Simulation summary

| Formula | Symmetry | System | Theory | Remark | Result |
|---|---|---|---|---|---|
| rhombohedral MgCdIn4O8 | R3m | neutral In self-interstitial (In_i), 28-atom supercell, referenced to the pure elements | AM05 | doubtful: it includes the strain energy of another functional's geometry | formation energy 3.97 eV |
| BaPt4Si4 | I4/m | (100) surface, 12.7 Å film | PBEsol | - | surface energy 1.37 J/m2 |
| CsVSe3 | C2221 | (110) surface, 19.4 Å film | r²SCAN | - | work function 3.95 eV |
| monoclinic AgGeSeS2 | C2/m | nanosheet, 1 ML | HSE06+D3(BJ) | - | work function 5.91 eV |
| (10-10)-oriented rhombohedral Mg2YPd4Al surface | R-3m | slab thickness = 3.9 Å | r²SCAN | - | work function 3.50 eV |
| trigonal Sn5Ge4Si3 | P3m1 | substitutional Pb on the Si site (PbSi) (next to 3 Ge and 1 Sn), 1 in every 9 substituted | HSE06 | - | calculated gap between filled and empty levels 0.000 eV |
| monoclinic Cu5Si2S7 | C2 | neutral S self-interstitial (S_i), 28-atom supercell, referenced to the pure elements | LDA | doubtful: it includes the strain energy of another functional's geometry | formation energy 1.44 eV |
| (101)-oriented tetragonal Hf5PtZn4 surface | P4/mmm | slab thickness = 12.9 Å | SOGGA | - | calculated band gap 0.00 eV |
| Y2IrRh3Ge4 | C222 | In substituting for Ge (next to 1 Ge and 4 Rh), 1 in 12 | MACE-MPA-0 (machine-learned potential) | - | substitution energy 1.18 eV |
| CsClF6 | R-3 | - | HSE06 | - | calculated band gap 4.76 eV |
| CaH2 | Fm-3m | - | r²SCAN0 | - | onset of strong absorption (10 per μm) 5.225 eV; reflectance at 589 nm 8.678 %; refractive index at 589 nm 1.835; extinction coefficient at 589 nm 0.000; refractive index at 193 nm 2.254; extinction coefficient at 193 nm 1.184 |
| GeSi2 | Pmna | (001) surface, 5.5 Å film, hydrogen-capped | sX-LDA | - | calculated smallest direct gap 2.191 eV |
| rhombohedral Sb3As | R-3m | - | MACE-MPA-0 (machine-learned potential) | - | formation energy 0.01 eV/atom |
| tetragonal Hf5Fe4Cu | P4/mmm | - | r²SCAN | - | lattice constant a 3.117 Å; lattice constant c 15.97 Å; density 12.62 g/cm³; mean distance to the nearest neighbour 2.714 Å; shortest distance between two atoms 2.704 Å |
| HfV6Ge6 | P6/mmm | (10-11) surface, 3.9 Å film | HSE06 | - | calculated band gap 0.00 eV |
| (100)-oriented orthorhombic BaCaZnP2 surface | Cmc21 | slab thickness = 8.3 Å | r²SCAN | - | electron affinity 2.36 eV |